crystal & symmetry & theory & result \\
\hline
rhombohedral K$_{2}$Ta$_{15}$O$_{32}$ & R$\bar{3}$, rhombohedral & r2SCAN & calculated density 8.72 g/cm3; E$_{hull}$ (compound itself excluded from the hull) -3 meV atom⁻¹; atomization energy per atom 7.25 eV atom⁻¹; total density of states (TDOS) at E$_{F}$ 0.18 per eV per atom \\
tetragonal BaRh$_{2}$B$_{2}$ & I4/mmm, tetragonal & r2SCAN & calculated density 6.93 g/cm3; E$_{hull}$ (compound itself excluded from the hull) -44 meV atom⁻¹; atomization energy per atom 5.64 eV atom⁻¹; total density of states (TDOS) at E$_{F}$ 0.22 per eV per atom \\
monoclinic Sc$_{3}$Bi$_{2}$Te & C2/m, monoclinic & r2SCAN+rVV10 & calculated density 7.17 g/cm3; E$_{hull}$ (compound itself excluded from the hull) 20 meV atom⁻¹; atomization energy per atom 4.39 eV atom⁻¹; total density of states (TDOS) at E$_{F}$ 0.39 per eV per atom \\
orthorhombic YPt$_{4}$ & Imma, orthorhombic & r2SCAN & calculated density 16.84 g/cm3; atomization energy per atom 6.20 eV atom⁻¹; total density of states (TDOS) at E$_{F}$ 0.64 per eV per atom \\